First-principles data

- BaCu2Si (R-3m), wavelength: 555, thickness: 10: DFT-PBEsol minimum plasma frequency over polarization directions 2.98 eV, intermediate-to-maximum principal plasma frequency ratio 1, reflectance (555 nm) 50 %, plasmonic figure of merit −ε′/ε″ at 555 nm 0.23, L* 74, a* value 1